Computed values

Q: What does PBE+D4 give for InGa2AsP2 (space group P4mm) (remark: doubtful: it includes the strain energy of another functional's geometry)?
A: The excess enthalpy over a mechanical mixture of P4mm In$_{3}$AsP$_{2}$ and P4mm Ga$_{3}$AsP$_{2}$ is 26.71 meV atom⁻¹.